DFT results

hybrid DFT (HSE06) predicts that Ta4CN (P-3m1, No. 164) has a heat of formation of -0.86 eV/atom. MACE-MPA-0 (machine-learned potential) gives La2Al (P4/mmm, No. 123) a heat of formation of -0.23 eV/atom. rev-vdW-DF2 gives Bi2V2ZrSc (I4mm, No. 107) a heat of formation of -0.15 eV/atom. DFT (r2SCAN) gives Hf3Ca2O8 (C2/m, No. 12) a heat of formation of -3.63 eV/atom. DFT (PBEsol) gives copper(II) niobate (P-1, No. 2) (remark: not the ground state) a heat of formation of -2.19 eV/atom. RPA@r2SCAN predicts that IrLi (P-6m2, No. 187) (remark: doubtful: it includes the strain energy of another functional's geometry) has a heat of formation of -0.19 eV/atom. vdW-DF3-opt2 gives SnAg5 (R32, No. 155) a heat of formation of -0.02 eV/atom. MACE-MPA-0 (machine-learned potential) predicts that In2LiNaO4 (I-4, No. 82) has a heat of formation of -1.72 eV/atom. DFT (LDA) predicts that LiTaPtZn (F-43m) has a heat of formation of -0.45 eV/atom. r2SCAN+D3(BJ) gives Hg4STe3 (P3m1) a heat of formation of -0.16 eV/atom. OFR2 gives RuWO5 (I4mm) a heat of formation of -1.37 eV/atom. SOGGA predicts that strontium trisulfide (Aea2, No. 41) has a heat of formation of -1.05 eV/atom.